crystal; case; functional; remark; result
ReO₂⁺ formation from gas-phase ReO₃ (e⁻ + ReO₃ → ReO₂⁺ + O + 2e⁻); -; PBE0-D3(BJ)//ωB97X-D3(BJ); "not checked against measurements; a ground state's spin is unsure"; 0 K thermochemical threshold energy 15.68 eV
Sc-doped polar orthorhombic Hf₀.₅Zr₀.₅O₂ (Pca2₁) with Sc on 6.25% of cation sites and charge-compensating vacancies on 1.56% of O sites; (111) layer strained biaxially by +3%, random alloy modelled by a single Hf₁₅Zr₁₅Sc₂O₆₃ SQS, no domain walls, long axis as 1 and polarization direction as 3, fluorite taken as the nonpolar reference; r2SCAN+rVV10; -; "frozen-ion piezoelectric stress coefficient e33 0.55 C/m²; internal-strain term of e33 -2.28 C/m²; frozen-ion elastic constant C33 417 GPa"